Q: What does r2SCAN+U give for K2AgFeF6 (space group Fm-3m, No. 225)?
A: The field gradient's asymmetry (F) is 0.00.

Task: estimate the r2SCAN+rVV10 result for InMo3Te3 (space group P6_3/m, No. 176).
Answer: field gradient's asymmetry (In) 0.00, field gradient Vzz (Mo) -7.08 ×10²¹ V/m², field gradient's asymmetry (Mo) 0.39, quadrupole coupling size (Mo) 3.77 MHz, highest NQR line (Mo) 1.10 MHz and field gradient Vzz (Te) 14.0 ×10²¹ V/m²

Q: What does DFT-r2SCAN give for Lu2ZnO4 (space group Fd-3m)?
A: The field gradient's asymmetry (O) is 0.00, the quadrupole coupling size (O) is 3.22 MHz and the highest NQR line (O) is 0.966 MHz.

Task: estimate the DFT-r2SCAN result for Ag2CuGeSe4 (space group I-4, No. 82).
Answer: field gradient's asymmetry (Se) 0.08